First-principles data

At the HSE06 hybrid DFT level, Sb substituting for S (site 3 of 3) in W2Mo2S3Te5 (P3m1) (1 in 12) shows a calculated highest occupied to lowest unoccupied eigenvalue gap of 0.000 eV.

At the r2SCAN meta-GGA level, Ga substituting for Al (5-fold site) in LaAl3Si (I4mm) (1 in 15) shows a ΔE$_{sub}$ of -0.44 eV.